Simulation summary

monoclinic Cd₂MgSeTe₂ (space group No. 8) | DFT (r2SCAN) | lowest optical phonon frequency at Γ (imaginary shown as negative): 39.82 cm⁻¹ | orientation-averaged phonon thermal conductivity at 300 K: 4.561 W m⁻¹ K⁻¹ | average lattice thermal conductivity of the isotopically pure crystal at 300 K: 4.648 W m⁻¹ K⁻¹
cubic Cr₃Si (space group No. 225), cell parameters taken from Co₃Si | DFT (r2SCAN) (remark: doubtful) | lowest optical phonon frequency at Γ (imaginary shown as negative): 286.8 cm⁻¹
monoclinic AlCo₃Pt₂ (space group No. 10) | DFT-PBEsol | lowest optical phonon frequency at Γ (imaginary shown as negative): 70.59 cm⁻¹
orthorhombic ordered InP₀.₇₅Sb₀.₂₅ (space group No. 38) | DFT (LDA) | lowest optical phonon frequency at Γ (imaginary shown as negative): 33.51 cm⁻¹
cubic NaSrAlH₆ (space group No. 216) | DFT (r2SCAN) | lowest optical phonon frequency at Γ (imaginary shown as negative): 68.11 cm⁻¹ | average ε∞: 3.567 | static refractive index n(0) averaged over directions: 1.889 | extraordinary minus ordinary refractive index: 0.000
cubic TiCoBi (space group No. 216) | hybrid DFT (HSE06) | lowest optical phonon frequency at Γ (imaginary shown as negative): 211.8 cm⁻¹
rhombohedral SrMgS₂O₈ (space group No. 148), +3% (0001) biaxial strain, out-of-plane dimension fixed | hybrid DFT (HSE06) | lowest optical phonon frequency at Γ (imaginary shown as negative): 39.58 cm⁻¹
rhombohedral Cd₃ZnSTe₃ (space group No. 160), +1.5% equibiaxial strain in (11-20) | Stillinger-Weber (force field) | lowest optical phonon frequency at Γ (imaginary shown as negative): 38.25 cm⁻¹